formula; space group; system; functional; remark; highest zone-center phonon [cm⁻¹]
La2Y2PSbBi2; P2/m, #10; +2.4% equibiaxial strain in (100); r2SCAN; without LO-TO splitting; 207
Mg2Zn3Se5; R3m, #160; -; r2SCAN; without LO-TO splitting; 331
Ba5SSe4; Immm, #71; -; r2SCAN; without LO-TO splitting; 194
Ag3Al5; P-6m2, #187; -; HSE06; without LO-TO splitting; 274
AuHg2BSe4; I-4, #82; -; MACE-MPA-0 (machine-learned potential); without LO-TO splitting; 462
RbIn2; Imma; -; LDA; without LO-TO splitting; 128
TaNbNi4Al6; I4/mmm, #139; -; PET-OMat-S (machine-learned potential); without LO-TO splitting; 345
GeSi5C2; Amm2, #38; under an applied pressure of 1.5 GPa; r2SCAN; without LO-TO splitting; 641